crystal  symmetry  functional  volume [Å³ per atom]
monoclinic CoCsI4Tl  P2_1/m, no. 11  r2SCAN+U+rVV10  41.9
hexagonal AsBaHSr  P6_3mc, no. 186  r2SCAN+rVV10  29.9